Calculated properties

Task: estimate the r2SCAN+rVV10 result for H2 adsorbed on methylated amorphous SiO2 (a model of SiOCH), with 2.8 Si-CH3 and 1.4 OH per nm², carrying the product of O-H* + Ru(acac)2(CO)2 → O-Ru(acac)(CO)2* + Hacac (supercell area of 1.45 nm²) (remark: one patch of a glass that a learned potential made; the slab may have a lower form).
Answer: minimum interatomic distance between H of the adsorbed molecule and Ru of the substrate surface 1.75 Å, Δd/d0 of the molecule's most elongated H-H bond upon adsorption 13 % and sum of the Bader net atomic charges over the adsorbed molecule 0.04 e

Task: estimate the transition-state theory on r2SCAN+rVV10 result for the reaction O-H* + HfCp(NMe2)3 → O-Hf(C5H5)(NMe2)2* + HNMe2 (HfCp(NMe2)3 = (cyclopentadienyl)tris(dimethylamido)hafnium) at a full inhibitor layer of acetic acid (bound by AcOH + OH* → C2H3O2* + H2O; 6.7 per nm²), less one molecule per cell, on amorphous HfO2 with 6.7 OH/nm² (1.19 nm² slab cell, gas phase at 10 Pa) (remark: not checked against measurements; a surface atom is drawn up, over an unknown barrier; from a constrained structure, not a true saddle; one patch of a glass that a learned potential made; other bonds change too; the inhibitors move aside, over an unknown barrier; the top may be a constrained point on the way into the layer; with estimated vibrations).
Answer: log10(k_−1/s⁻¹) for the reverse step at 250 °C -4.8

Task: estimate the r2SCAN+rVV10 result for (1,3-cyclohexadiene)(p-cymene)ruthenium adsorbed on a full inhibitor layer of bis(dimethylamino)dimethylsilane (bound by SiMe2(NMe2)2 → SiC4H12N* + C2H6N*; 1.1 per nm²) on clean TiN (100) facet (supercell area of 1.78 nm²).
Answer: minimum interatomic distance between H of the adsorbed molecule and Ti of the substrate surface 2.97 Å, height of the precursor's Ru relative to the undisturbed layer's topmost non-H atom 2.9 Å and sum of the Bader net atomic charges over the adsorbed molecule -0.03 e

Task: estimate the optB88-vdW//r2SCAN+rVV10 result for the reaction Mo(PhEt)2 → C16H19Mo* + H* (by C-H scission; Mo(PhEt)2 = bis(ethylbenzene)molybdenum) at a full inhibitor layer of aniline (bound by aniline → C6H6N* + ½ H2; 2.7 per nm²), less one molecule per cell, on bare W(110) (1.48 nm² cell) (remark: not checked against measurements; a structure isn't fully relaxed).
Answer: ETS relative to the separated reactants -0.56 eV, ΔETS = ETS(with inhibitor) − ETS(without inhibitor), best site on each surface 2.32 eV and E(adsorbed products) − E(separated reactants) -1.54 eV